First-principles data

| Compound | Case | Functional | Remark | Isotropic ²⁹Si hyperfine parameter A_iso [MHz] | A_dip(²⁹Si) (A∥ = A_iso + 2A_dip) [MHz] |
|---|---|---|---|---|---|
| Si (silicon) | (S_Si + V_Si) complex, charge -1, spin 1/2, about Cs symmetry, nucleus: Si with 4 Si at 2.37 to 2.43 Å, 2.43 Å from the atom with the most spin, mean of 2 alike | DD-PBE0 on HSE06 geometries | sensitive to the k-mesh; rough, as it's sensitive to the k-mesh; the isotropic part lacks core polarization | -52.7 | -5.72 |
| 4H-silicon carbide | (B_C + O_i) complex, 4H polytype, charge 0, spin 1/2, on the hexagonal site of C, about Cs symmetry, nucleus: Si with 4 C at 1.88 to 1.89 Å, 4.66 Å from the atom with the most spin | HSE06 | this charge is never the stable one; the isotropic part lacks core polarization | -34.6 | -4.81 |
| β-silicon nitride | point defect C_i, charge +1, spin 1/2, about C1 symmetry, nucleus: Si with 4 N at 1.71 to 1.91 Å, 2.76 Å from the atom with the most spin | PBEsol on HSE06 geometries | the isotropic part lacks core polarization | -61.3 | -3.95 |